PBEsol predicts that InGa3As3Sb in P3m1 (remark: without LO-TO splitting) has a highest Γ-point phonon frequency of 254 cm⁻¹.

PBEsol predicts that Pd12In3Sn in P4/mmm (remark: without LO-TO splitting) has a highest Γ-point phonon frequency of 206 cm⁻¹.

PET-OMat-S (machine-learned potential) predicts that Sc9In2GaN3 in P-3m1 (remark: without LO-TO splitting) has a highest Γ-point phonon frequency of 483 cm⁻¹.

PET-MAD-S 1.6 (machine-learned potential) gives tetragonal Ag3Ti in P4/nmm (remark: without LO-TO splitting) a highest Γ-point phonon frequency of 316 cm⁻¹.

SevenNet-0 (machine-learned potential) predicts that orthorhombic Hf2N6Nb3W in Amm2 (remark: without LO-TO splitting) has a highest Γ-point phonon frequency of 579 cm⁻¹.

MACE-MPA-0 (machine-learned potential) gives monoclinic Cu2HgIn2S5 in Cm (remark: without LO-TO splitting) a highest Γ-point phonon frequency of 315 cm⁻¹.

GFN1-xTB (tight binding) predicts that orthorhombic ordered In0.8Al0.2P0.8Sb0.2 in Imm2 (remark: without LO-TO splitting) has a highest Γ-point phonon frequency of 368 cm⁻¹.

MACE-MPA-0 (machine-learned potential) predicts that tetragonal ILaNb2NiO7 in P4/mmm (remark: without LO-TO splitting) has a highest Γ-point phonon frequency of 959 cm⁻¹.

PET-OMat-S (machine-learned potential) predicts that tetragonal Cs2F2I4Re in I4/mmm (remark: without LO-TO splitting) has a highest Γ-point phonon frequency of 512 cm⁻¹.

SevenNet-0 (machine-learned potential) gives UAg2Ge2 in I4/mmm (remark: without LO-TO splitting) a highest Γ-point phonon frequency of 277 cm⁻¹.

r2SCAN gives tetragonal Pd3Pt2 in I4/mmm (remark: without LO-TO splitting) a highest Γ-point phonon frequency of 204 cm⁻¹.

PBEsol predicts that orthorhombic Ga2Ni3Zn3 in Pmmm (remark: without LO-TO splitting) has a highest Γ-point phonon frequency of 252 cm⁻¹.

MACE-MPA-0 (machine-learned potential) predicts that NaAgGa2Se4 in I-42m (remark: without LO-TO splitting) has a highest Γ-point phonon frequency of 233 cm⁻¹.

rVV10 gives C5H10N2O6 in P21 (at 2 GPa) (remark: without LO-TO splitting) a highest Γ-point phonon frequency of 3527 cm⁻¹.

rVV10 predicts that C2N4O4S3 in C2/c (remark: without LO-TO splitting) has a highest Γ-point phonon frequency of 1454 cm⁻¹.

MACE-MPA-0 (machine-learned potential) predicts that ScTe4 in P4/mcc (remark: without LO-TO splitting) has a highest Γ-point phonon frequency of 233 cm⁻¹.